Task: estimate the PBE result for TiCrN₂ in P4/mmm, tetragonal.
Answer: magnetic moment 0.61 μB per atom

Q: What does PBE+D3(BJ) give for a neutral O monovacancy (next to 1 I and 1 Mg) in MgI₂O₆ in P3, trigonal (27-atom cell, from the pure elements) (remark: doubtful)?
A: The ΔE_f is 2.05 eV.